Computed values

| formula | case | functional | remark | result |
|---|---|---|---|---|
| bare anatase TiO2(101) | etch step PF3(g) → F (on 1 Ti) + PF2 (on 1 O and 1 Ti) (PF3 breaking its P-F bond), 1.16 nm² cell | r2SCAN+rVV10 | - | vacuum-aligned HOMO level of the starting slab -7.85 eV; lowest unoccupied level of the slab relative to the vacuum level before reaction -4.97 eV; dipole change Δμ per cell along the outward surface normal (TS minus starting surface) -0.30 e Å |
| Ge(110), with one H on each top Ge atom | etch step (*Ge)(*GeH)2GeCl + HCl(g) → (*Ge)(*GeH)GeCl2 + *GeH2 (HCl breaking the Ge-Ge chain bond), 1.36 nm² cell | r2SCAN+rVV10 | its k-points omit Γ, so the gap may be too wide | vacuum-aligned HOMO level of the starting slab -5.20 eV; lowest unoccupied level of the slab relative to the vacuum level before reaction -3.08 eV; E_HOMO − E_vac of the slab (after the step, any gaseous product desorbed) -5.36 eV; slab LUMO energy vs. vacuum after reaction, with any gas-phase product removed -3.63 eV |
| amorphous Al₂O₃ with 7.2 OH/nm² | inhibitor layer of methoxytrimethylsilane (bound by SiMe3(OMe) + H* → SiC3H9* + CH4O), 1.11 nm² slab cell, inhibitor loading 0.9 molecules/nm² | r2SCAN+rVV10 | one patch of a glass that a learned potential made; sensitive to the site; the slab has a lower form; this layer may not form | slab E_HOMO (vacuum level = 0) -6.45 eV; slab CBM vs. vacuum -2.31 eV |
| (101)-oriented SiO₂ in the alpha-cristobalite phase with 4.9 surface F atoms per nm² | etch step (*O)SiF3 + HF(g) + NH3(g) → *OH + NH3(g) + SiF4(g) (HF breaking the last Si-O back bond, with NH3 as the proton's relay; once the site has reacted with 2 HF), 1.63 nm² supercell | r2SCAN+rVV10 | - | vacuum-aligned HOMO level of the starting slab -9.17 eV; lowest unoccupied level of the slab relative to the vacuum level before reaction -2.26 eV; E_HOMO − E_vac of the slab (after the step, any gaseous product desorbed) -9.21 eV; slab LUMO energy vs. vacuum after reaction, with any gas-phase product removed -2.24 eV |